compound, symmetry, case, method, remark, result
hexagonal Zr, "P6_3/mmc, #194", substitutional Ir solute on the Zr site at the (0001) deformation fault (I2), r2SCAN, not checked against measurements; the reference site may not be converged; a lower structure may be missing, "E_seg at the site nearest the fault plane, negative for binding -0.220 eV; minimum segregation energy among sites near the fault, negative if attractive -0.396 eV"
α-Si3N4, -, "Ti_Si center, 6c Wyckoff site, 4 N neighbors at an average of 1.74 Å, chemical potentials referenced to the elemental phases (Δμ_i = 0)", rev-vdW-DF2 with HSE06 band edges, not checked against measurements, formation energy for E_F in the middle of the band gap 0.13 eV; defect charge state q (E_F at midgap) 0.00 e
anatase (TiO2)_8 containing 4 substitutional Ge at Ti positions, -, "P2221, one SQS relaxed to σ_ij = 0, ideal anatase frame with a ≤ b, single domain, 0 K, constant strain", r2SCAN+rVV10 with PBEsol's Born charges and ε∞, this method missed its lab check, relative permittivity ε_r in the b direction from the D–E chord between ±1 MV/cm 22.5; field-induced polarization along b at 1 MV/cm 1.90 μC/cm²; stored energy density at 1 MV/cm along the b axis 0.95 J/cm³
SiH2F2 adsorbed on Si-terminated ZrSi2(021) (axes c < a < b), -, -, rev-vdW-DF2, this method missed its lab check, "energy of adsorption (negative = exothermic) -0.34 eV; formation energy (gas-phase references: HF, SiH4, H2) -2.81 eV"
one HF molecule on free-standing graphene with a divacancy, -, -, RPBE-D3(0) on r2SCAN+rVV10 geometries, "r2SCAN+rVV10 missed its lab check on the few such cases measured; bonds of the sheet break open; one such state, which may not be the lowest", energy relative to the free gas (dissociated and chemisorbed) -0.78 eV
the gas-phase dissociative ionization e⁻ + BBr3(CO) → BBr3 + CO⁺ + 2 e⁻, -, -, ωB97M-V//ωB97X-D3(BJ), not checked against measurements, thermochemical threshold at 0 K 14.21 eV
bare Ru(0001) slab, -, "tricarbonyl(trimethylenemethane)ruthenium adsorbed on a full inhibitor layer of benzaldehyde (bound by benzaldehyde → C7H5O* + ½ H2; 2.5 per nm²), less one molecule per cell,, A = 1.57 nm² per cell", transition-state theory on r2SCAN+rVV10, not checked against measurements; it binds more strongly between the inhibitors; with estimated vibrations, "Arrhenius activation energy for molecular desorption (250 °C) 0.70 eV; log10 of the pre-exponential for desorption of the adsorbed molecule without reaction, in s⁻¹, at 250 °C 17.6; decadic logarithm of the molecular desorption rate constant in s⁻¹ at 150 °C 9.2; decadic logarithm of the molecular desorption rate constant in s⁻¹ at 250 °C 10.9; decadic logarithm of the molecular desorption rate constant in s⁻¹ at 350 °C 11.9"
"orthorhombic HfO2 (Pbcn, nonpolar) doped with 12.5 cation% V and 6.25 anion% N", -, "0 GPa, Hf28V4O60N4 quasirandom supercell, single configuration", r2SCAN+rVV10, -, effective coordination number (ECN) of V 4.1; average length of bonds to V 1.823 Å; effective coordination number (ECN) of Hf 5.8; average length of bonds to Hf 2.078 Å; effective coordination number (ECN) of O 2.8; average length of bonds to O 2.058 Å
polar orthorhombic (Pca21) Hf0.5Zr0.5O2 with La on 6.25% of the cation sites and compensating vacancies on 1.56% of the O sites, -, "(111) layer biaxially strained by -1%, one Hf15Zr15La2O63 quasirandom cell, no configurational averaging", r2SCAN+rVV10, not checked against measurements, unit-cell edge length a 5.254 Å; cell parameter b 5.049 Å; cell length c 5.100 Å
reaction Hf(N(CH3)2)2* → Hf(N(CH3)2)* + N(CH3)2* on Si-terminated HfSi(210) (axes b < c < a), -, -, RPBE//rev-vdW-DF2, the saddle has no imaginary mode on a rigid slab, forward activation barrier from the adsorbed reactant 1.42 eV
rhombohedral Sb2Te3, R-3m, Sn on Sb's site, r2SCAN+rVV10 with HSE06 band edges, this method missed its lab check, highest stable charge state 0.00 e; lowest stable charge state q -1 e
A-La2O3, -, "P_i diffusion, path: the lowest for long-range travel within one plane, charge -1", HSE06, not checked against measurements, "diffusion energy barrier 1.19 eV; migration volume ΔV_m = ∂E_m/∂P 0.4 Å3; strain derivative of the migration barrier for biaxial strain in the (001) plane (tensile positive) 122 meV/%; (∂E_m/∂ε)_min over orientations, uniaxial stress along [100], tension positive -36 meV/%; maximum strain derivative of the migration barrier over orientations, uniaxial stress along [100] (tensile strain positive) 134 meV/%"
monoclinic hafnium zirconium oxide HfZrO4, "P2_1, #4", "Cr_Hf center, ordered phase of the alloy, optimal growth conditions for incorporation, chemical potentials of -4.49 eV (Cr) and -9.21 eV (Hf) relative to their elemental references", r2SCAN with HSE06 band edges, the defect may not keep this charge in a larger cell; not checked against measurements, ΔE_f(q = -3) with the Fermi energy at the VBM 13.77 eV
WF6 adsorbed on Co(0001) precovered with 1 ML H in fcc hollows, -, "molecular adsorbate, areal density 1.19 nm⁻²", r2SCAN+rVV10, -, shortest nonbonded F···Co distance between adsorbate F and surface Co 3.30 Å; largest W-F bond length change upon adsorption 0.014 Å
wurtzite AlN, "P6_3mc, #186", "N_Al center, M_tot = 1 μ_B at q = +3, M_tot = 0 μ_B at q = +2, metastable state at q = +2", HISS, such values missed their lab check, "vertical luminescence energy for conduction-band electron capture, initial defect charge +3 4.59 eV; vertical optical transition energy for electron ionization at q = +2 6.49 eV; vertical emission energy for recombination of a valence band hole with the defect in charge state +2 0.13 eV; vertical photoionisation energy for hole release from charge state +3 2.03 eV"
amorphous InGaZnO4 quenched at 270 K/ps, -, "O atom (bonded to 2 In, 1 Ga and 1 Zn; to 2 In and 1 Ga without the defect; 2.97 Å from the defect) at interstitial H (charge -1; as H on metal; nearest metals Ga at 1.5 Å, Zn at 2.5 Å, In at 2.6 Å, Zn at 2.9 Å and In at 3.3 Å)", r2SCAN, such values missed their lab check; a learned potential made the glass; usually not the lowest form at this charge, oxygen-17 quadrupolar coupling C_Q 2.72 MHz; η (EFG) 0.18